aqueous [Co(SO4)(H2O)5], octahedral, quartet, ligand bound by 1 sulfuryl O; ligand, in any protonation state: sulfate by B3LYP-D4/C-PCM with 12 explicit outer waters => mean bond length from Co to the ligand's sulfuryl O 2.111 Å, d_avg(Co–OH₂) 2.140 Å, number of hydrogen bonds donated to outer-sphere water molecules 7, number of solute–outer water hydrogen bonds with the solute as acceptor 9
third intermediate in the aqueous cleavage of the Si-O bond of Si(OSiH3)F2-OSiH3 (a cluster model of SiO2) by water (helped by HF), 3 further explicit waters, etchant at 1 mol/L, associative path; at this point: adduct by B3LYP-D4/C-PCM => Si–O(leaving group) distance 1.645 Å
ZnO:Hf (P6₃mc) with [Hf] = 8.8×10²⁰ cm⁻³ (2.08% of Zn sites), periodically doped with neutral impurities, r2SCAN cell parameters from before doping, excluding SOC by r²SCAN (remark: the same calculation in HSE06 missed its lab check) => computed ΔEg on doping (host-like band edges) -0.037 eV
amorphous TiO2 with one added Co atom, averaged over the lowest-energy site in each cell by r2SCAN+rVV10 on r2SCAN geometries (remark: not checked against measurements; a learned potential made the glass) => E(+3/+2) - E_VBM 1.13 eV
zinc-blende Si0.5Ge0.5, migration of the N interstitial, an ordered alloy, path: the lowest for long-range travel, charge -1 by r²SCAN (remark: not checked against measurements) => activation barrier for hopping 1.19 eV, activation volume for migration (positive when the barrier increases with pressure) -0.9 Å3, rate of change of the diffusion barrier with equibiaxial tensile strain in the (001) plane, lowest value over orientations -99 meV/%, strain derivative of the migration barrier for biaxial strain in the (001) plane (tensile positive), maximum over orientations 216 meV/%, lowest (signed) strain coefficient of the migration energy among orientations, under uniaxial tension along [110] -48 meV/%, maximum strain derivative of the migration barrier over orientations, uniaxial stress along [110] (tensile strain positive) 178 meV/%
gas-phase dissociative electron attachment e⁻ + InMe2(SiH3) → InMe2⁻ + SiH3 by PBE0-D3(BJ)//ωB97X-D3(BJ) (remark: not checked against measurements) => thermodynamic energy threshold E_thr at 0 K 1.44 eV
C substituting for Si at the Σ11 (113)[1-10] symmetric tilt grain boundary in fluorite CoSi2, one solute atom per 0.94 nm² by RPBE (remark: not checked against measurements) => minimum segregation energy over all sites, relative to a substitutional site in bulk CoSi2 (negative if bound) -1.18 eV
amorphous SiO2 surface with an OH density of 4.1 nm⁻², (2,4-dimethylpentadienyl)(ethylcyclopentadienyl)ruthenium adsorbed on a full inhibitor layer of butylphosphonic acid (bound by BuPO3H2 + OH* → PC4H10O3* + H2O; 3.4 per nm²), 1.45 nm² supercell, gas pressure 10 Pa by transition-state theory on rev-vdW-DF2//r2SCAN+rVV10 (remark: not checked against measurements; one patch of a glass that a learned potential made; the slab has a lower form; with estimated vibrations) => log10(equilibrium coverage) of the molecularly adsorbed species at 250 °C, as a fraction of sites and with reactions neglected -8.9
diamond-cubic Ge [Fd-3m], substitutional Hf (Hf_Ge), neutral, off-site Hf, vacancy–interstitial-like, defect concentration 1×10²⁰ cm⁻³ by PBEsol (partly with r2SCAN force constants) + T-matrix and Boltzmann transport (remark: the same calculation in r2SCAN missed its lab check; rough, as its electronic state depends on the k-points; the host's gap nearly or wholly closes in this functional; rough, as an atom is too loosely held to be harmonic; sensitive to a small gap between the defect's levels) => average phonon-defect scattering rate at 0.5 THz 32 ns⁻¹, average phonon-defect scattering rate at 1 THz 33 ns⁻¹, average phonon-defect scattering rate at 1.5 THz 57 ns⁻¹, average phonon-defect scattering rate at 2 THz 110 ns⁻¹, average phonon-defect scattering rate at 3 THz 150 ns⁻¹, average phonon-defect scattering rate at 4 THz 130 ns⁻¹
amorphous Al2O3 surface with an OH density of 7.2 nm⁻², reaction O-H* + Mo(NtBu)2(NMe2)2 → O-Mo(NtBu)2(NMe2)* + HNMe2 (Mo(NtBu)2(NMe2)2 = bis(tert-butylimido)bis(dimethylamido)molybdenum) at a full inhibitor layer of aniline (bound by aniline + OH* → C6H6N* + H2O; 4.5 per nm²), slab cell with a surface area of 1.11 nm² by ωB97M-V//r2SCAN+rVV10 (remark: not checked against measurements; a surface atom is drawn up, over an unknown barrier; from a constrained structure, not a true saddle; one patch of a glass that a learned potential made; the slab has a lower form) => ETS − E(separated reactants) 9.08 eV, inhibitor-induced shift in transition-state energy (inhibited minus uninhibited surface, each at its best site) 10.33 eV
a stack of amorphous ZrO2 between TiN(001) electrodes with 5.2 more O per nm², interface 1 by LAK (remark: one small model of the interface; the same calculation in HSE06 failed its lab check on electron barriers) => valence band offset between the electrode Fermi level and the oxide VBM 2.32 eV
Ga1 In1 O4 Zn1 [P2/m], Al–vacancy defect pair (Al_Zn–V_Zn), host with row-type Ga–Zn order, defect in charge state q = -1 by r²SCAN => Bader charge of one O atom 3.4 Å from the defect center -1.22 e, q_Bader(Zn) averaged over 2 atoms 3.6 Å from the defect center 1.33 e, q_Bader(O) averaged over 2 atoms 4.3 Å from the defect center -1.31 e, q_Bader(Ga) averaged over 2 atoms 4.3 Å from the defect center 1.92 e
the reaction EtCpH* → (EtCp)* + H* on Mo(110), EtCpH: 1-ethylcyclopentadiene by harmonic transition-state theory on optB88-vdW//rev-vdW-DF2 (remark: the same calculation in rev-vdW-DF2 missed its lab check on barriers) => log10 of the forward rate constant in s⁻¹ at 200 °C 11.0, log10 of the forward rate constant in s⁻¹ at 300 °C 11.4, log10 of the forward rate constant in s⁻¹ at 400 °C 11.6, log10 of the reverse rate coefficient in s⁻¹ per surface site at 300 °C, for unit coverages of the reacting species 4.0, log10 of the reactive sticking coefficient at 300 °C 0.0
amorphous-state HfF4, reaction Hf* + 4 F* + Zn(C2H5)2(g) → Hf vacancy + HfF3(C2H5)(g) + ZnF(C2H5)(g) at a top Hf atom (originally bonded to 6 F), A = 1.39 nm² per surface cell by ωB97M-V//r2SCAN+rVV10 (remark: r2SCAN+rVV10 missed its lab check on which materials etch; one site of one small amorphous model) => overall reaction energy, normalised to the number of atoms removed 4.09 eV
aqueous Si-Si cleavage reaction between HCl and the Si(OH)3-SiH3 cluster model of silicon, 1 M pre-complexed etchant, +3 explicit H2O, direct reaction, no adduct formed by LC-ωPBE-D3(BJ)/SMD//B3LYP-D4 (remark: this method missed its lab check; the change with temperature is unreliable) => log10 of the per-bond transition state theory rate in s⁻¹ at 80 °C with 1 M preformed etchant complex -8.1
Zr(NEtMe)4 adsorbed on bare TiN(100), adsorbed as the whole molecule, 0.56 per square nanometre by vdW-DF2 (remark: the same calculation in r2SCAN+rVV10 missed its lab check) => energy of adsorption, negative when adsorption is favorable -1.66 eV
Si-Si oxidation in the Si(OH)3-SiH3 silicon cluster model by Br2(aq), extra explicit H2O: 3, etchant: 1 mol/L, mechanism: one-step oxidation by PBE0-D3(BJ)/SMD//B3LYP-D4 (remark: this method missed its lab check; a structure keeps a stray imaginary mode) => G(reactant complex) − G(separated reactants) at 25 °C 19.3 kJ mol⁻¹
OH-terminated amorphous HfO2 (6.7 OH nm⁻²), Si atom (bonded to 4 Cl, and to 2 O of the surface) of intact adsorbed SiCl4, surface coverage 0.84 nm⁻² by r2SCAN+rVV10 (remark: one small patch, and a learned potential made the glass; at best metastable, as a reacted form is lower) => minimum Si–Cl bond length 2.14 Å, longest Si–Cl bond length 2.32 Å, minimum adsorbate–substrate bond length d(Si–O) 1.78 Å, length of the longest bond from silicon to surface oxygen 1.81 Å, height relative to the topmost heavy atom of the surface before adsorption 0.1 Å
β-Si3N4(0001) surface terminated with 6.0 NH2 and 6.0 NH per nm², band of the torsion of CH3 bonded to N (mixed with the rock of CH3 bonded to N; the higher in wavenumber of 2 such; 2 modes per cell) at the reacting site after the step N-H* + HfCp(NMe2)3 → N-Hf(C5H5)(NMe2)2* + HNMe2, A_cell = 1.5 nm² by rev-vdW-DF2 (remark: such values missed their lab check in r2SCAN+rVV10; the product may have lower forms; less sure, as it couples to atoms that were held) => mean harmonic wavenumber weighted by IR intensity 347 cm^-1
Sc-doped polar orthorhombic Hf0.5Zr0.5O2 (Pca2₁) with Sc on 6.25% of cation sites and charge-compensating vacancies on 1.56% of O sites, one Hf15Zr15Sc2O63 quasi-random supercell as a single-domain (111) film, equibiaxial strain of +2%, Voigt axes set with 1 on the long axis and 3 on the polarization vector counted from the fluorite structure by GGA-PBEsol (remark: not checked against measurements) => effective piezoelectric coefficient d33,f of a clamped film along the film normal 0.53 pm/V
aqueous [As(C2H4NO2)(OH)5]⁻, octahedral, singlet, ligand bound by 1 amine N; ligand, in any protonation state: glycinate by B3LYP-D4/C-PCM with no outer waters => bond distance d(O–H) for the H with the most positive atomic charge 0.970 Å, E_ZPE 369.6 kJ mol⁻¹, number of atoms coordinated to As 6
bare Ru(0001), reaction [C6H13S]* + Ru(tmm)(CO)3 → [C6H13S]Ru(tmm)(CO)2* + CO (Ru(tmm)(CO)3 = tricarbonyl(trimethylenemethane)ruthenium) at a full inhibitor layer of hexanethiol (bound by HexSH → C6H13S* + ½ H2; 5.7 per nm²), 1.57 nm² cell by r2SCAN+rVV10 (remark: not checked against measurements; a higher saddle may lie on the way; from a constrained structure, not a true saddle) => ETS − E(separated reactants) 2.10 eV, activation barrier from the adsorbed state 2.42 eV
Si(100)-(2×1):H with H–Si–Si–H dimers, C atom (in C5H6F3O2; bonded to H, O and 2 C) of reacted trifluoroacetylacetone (enol) (turned into C5H6F3O2 (with H from the slab, on Si)), surface coverage 0.85 nm⁻² by HSE06 ΔSCF on r2SCAN+rVV10 geometries (remark: not checked against measurements; other products may be lower) => core-level C 1s binding-energy shift (relative to C bonded to O and 2 C in gaseous Htfac, 1.24, 1.41 and 1.54 Å from its heavy neighbours) -2.05 eV
an interstitial H2 molecule in amorphous In-Ga-Zn oxide (In:Ga:Zn = 5:1:3), mean over sites beside voids by HSE06 (relaxed in HSE06) + transition-state theory with r2SCAN prefactors (remark: a learned potential made the glass; not checked against measurements) => decimal logarithm of the lowest-barrier H2 hopping rate per second at 100 °C, charge 0 -4.1, decimal logarithm of the lowest-barrier H2 hopping rate per second at 250 °C, charge 0 0.7, decimal logarithm of the lowest-barrier H2 hopping rate per second at 400 °C, charge 0 3.3
gas-phase EI fragmentation pathway PBr3 + e⁻ → PBr2 + Br⁺ + 2e⁻ by ωB97M-V//ωB97X-D3(BJ) (remark: not checked against measurements) => thermodynamic energy threshold E_thr at 0 K 14.24 eV
Al0.75Sc0.25N, layered hexagonal, buckling suppressed by constraint, cation-site dopants Ca (2.08%) and Hf (2.08%), zero pressure, one Al34Sc12HfCaN48 SQS by r2SCAN+rVV10 => average Bader charge of Al 2.51 e, average Bader charge of Sc 1.88 e, average Bader charge of Ca 1.38 e, average Bader charge of Hf 2.37 e, average Bader charge of N -2.33 e
nitrogen substituting for oxygen in amorphous indium gallium zinc oxide (In:Ga:Zn = 1:1:2), O site originally coordinated by Ga (1.88 Å) and three Zn (2.02, 2.07, 2.08 Å), EF at the CBM, referenced to ½N2 and ½O2 by DD-PBE0 (remark: a learned potential made the glass; not checked against measurements, and a related check on crystals missed; a single hole may be bound too weakly; one site in one model; may include the glass's own relaxation) => E_form, charge state 0 4.70 eV
2H-AlN, Ru incorporated on the Al sublattice (Ru_Al) by r²SCAN => nearest-neighbor Ru-N distance (charge state 0) 2.03 Å, distance of the Ru atom from the lattice site, charge 0 0.24 Å, nearest-neighbor Ru-N distance (charge state -2) 2.15 Å, distance of the Ru atom from the lattice site, charge -2 0.29 Å, nearest-neighbor Ru-N distance (charge state -3) 2.06 Å, distance of the Ru atom from the lattice site, charge -3 0.55 Å
2H-MoS2, H–H defect pair (H_i–H_i), 2H polytype, at the measured lattice, charge 0, Ci symmetry, local vibrational mode: the 2nd highest of 4, mainly a rattling of the whole H2 molecule by r²SCAN => change in harmonic vibrational wavenumber upon substituting deuterium for both hydrogen atoms in the defect -185.3 cm^-1, harmonic H/D frequency ratio with both H atoms of the defect replaced by D 1.357
wurtzite-type AlN with indium substituted on 33.3% of the cation sites, uniform switching path through layered-hexagonal, (0001) film, ε_biax = +2%, one quasirandom Al32In16N48 cell by r2SCAN+rVV10 => mean anion displacement relative to the cations 1.177 Å, effective charge per anion over the polarisation reversal path -3.03 e
non-crystalline In–Ga–Zn oxide with [In]:[Ga]:[Zn] = 3:1:2, O atom (neighbours Ga at 1.88 Å (which has 4 O), Zn at 1.94 Å (4 O), Ga at 2.07 Å (5 O)), sample 4, generated by quenching, no defect introduced, smeared by 1 eV, energy axis anchored to the peak position measured for ZnO by r2SCAN with half a core hole (remark: such values missed their lab check; a learned potential made the glass) => O K-edge onset energy (σ = 0.25 Mb) 532.15 eV, spectral centroid Ec of the oxygen K-edge absorption in the range 528 to 548 eV 538.86 eV, O K-edge NEXAFS peak position (1st of 3) 534.9 eV, O K-edge absorption peak energy (2nd of 3 peaks) 538.5 eV, energy of the 3rd of 3 peaks in the O K-edge XAS spectrum 545.8 eV
wurtzite CoO(0001) with 5.7 bridging OH per nm² (a model of native cobalt oxide), reaction aniline → NHPh* + H* (by N-H scission), slab cell with a surface area of 1.40 nm² by HSE06-D3(BJ)//r2SCAN+rVV10 (remark: r2SCAN+rVV10 missed its lab check on barriers; a lower path may exist; includes a rearrangement of the surface) => activation barrier from the adsorbed state 1.05 eV